## HCl attack on a TiF3-OTi(OH)3 cluster representing TiO2 with Ti–O bond rupture in aqueous medium, with 3 extra waters treated explicitly, 1 mol L⁻¹ preassembled etchant, metal first coordinates the incoming group
LC-ωPBE-D3(BJ)/SMD//B3LYP-D4 results
remark: this method missed its lab check; the change with temperature is unreliable; the metal has fewer neighbors than in many solids, so may react far more easily than its film; the metal may hold too few waters; ωB97M-V's barriers on metals are below measured ones; forms with a further bridge, which can be much lower, were left out
log10 of the per-bond transition state theory rate in s⁻¹ at 80 °C with 1 M preformed etchant complex: 3.5

## gas-phase abstraction Sc(Me-amd)Cp2 + OH → Sc(CH3NC(CH3)NCH2)Cp2 + H2O, Me-amd: N,N'-dimethylacetamidinate
r²SCAN-D4//ωB97X-D3(BJ) results
remark: the same calculation in ωB97M-V missed its lab check on transition metals' reaction enthalpies
molar reaction enthalpy ΔrH at T = 298 K: -142.4 kJ mol⁻¹